| Compound | Symmetry | Method | Remark | Calculated band gap [eV] | observed |
|---|---|---|---|---|---|
| Ca₃In₁₂Sn | #123 | DFT (r2SCAN) | - | 0.0 | - |
| Rb₂CeThSe₄ | #10 | hybrid DFT (HSE06) | - | 0.0 | - |
| CaRhAl | #62 | DFT (r2SCAN) | - | 0.0 | - |
| La3O3S | R-3 | GW (G₀W₀@r²SCAN) | - | 1.1 | - |
| RhNbO₄ | #12 | hybrid DFT (HSE06) | - | 2.5 | - |
| cesium peroxide | #71 | GW (G₀W₀@r²SCAN) | - | 4.0 | - |
| TbPaSe4 | C2/m | r²SCAN+rVV10 | 4f levels left out | 1.2 | - |
| Ge2Sb2Te5 | Cm | hybrid DFT (HSE06) | - | 0.0 | Ge2Sb2Te5 (amorphous): optical gap = 0.7 eV (Tauc gap, r = 2, approximate, Tauc plot) |
| Rb₂IrTe₃O₁₂ | #12 | hybrid DFT (HSE06) | - | 1.4 | - |
| Co₂NiAl | #119 | DFT (r2SCAN) | - | 0.0 | - |
| TlCrF₃ | #127 | r²SCAN+U | - | 1.4 | - |
| La₂₁Fe₈C₁₂Sb₇ | #225 | DFT (r2SCAN) | - | 0.0 | - |
| Sm₂Cu(SO₄)₂(TeO₃)₂ | #2 | hybrid DFT (HSE06) | 4f levels left out | 4.3 | - |
| Li₂SrPaCl₈ | #65 | hybrid DFT (HSE06) | - | 3.3 | - |
| Rb5OBrCl2 | Immm | hybrid DFT (HSE06) | - | 1.9 | - |
| Cs₂Hg₂UCl₆ | #12 | hybrid DFT (HSE06) | - | 3.0 | - |
| Cs₂CdVBr₆ | #225 | hybrid DFT (HSE06) | - | 2.4 | - |
| FeNiPt₂ | #139 | hybrid DFT (HSE06) | - | 0.0 | - |
| NiPt₂ | #6 | DFT (r2SCAN) | - | 0.0 | - |
| AgNiAuF₆ | #163 | hybrid DFT (HSE06) | - | 1.6 | - |
| Na3LiTi2Se6 | C2/m | hybrid DFT (HSE06) | - | 1.4 | - |
| KTl(SH)₂ | #87 | hybrid DFT (HSE06) | - | 2.7 | - |
| CsCrH₂F₆ | #15 | hybrid DFT (HSE06) | - | 5.3 | - |
| KMnBi | #129 | hybrid DFT (HSE06) | - | 1.2 | - |
| TiCo₆Zn₅ | #10 | DFT (r2SCAN) | - | 0.0 | - |
| Cs2SrAs2O6 | R-3m | hybrid DFT (HSE06) | - | 5.1 | - |
| Sn(NH2)2F2 | C2/m | hybrid DFT (HSE06) | - | 4.7 | - |
| KAgSc₂Br₈ | #10 | r²SCAN+rVV10 | - | 2.2 | - |
| Nb₂Ir₂InSb | #122 | GW (G₀W₀@r²SCAN) | - | 0.7 | - |
| Ba2V2TeO10 | Pbca | hybrid DFT (HSE06) | - | 4.3 | - |
| Ca₂RuIr₃Ga₄ | #115 | DFT (r2SCAN) | - | 0.0 | - |
| Cs₂Sn₂Ge₂O₇ | #164 | hybrid DFT (HSE06) | - | 3.7 | - |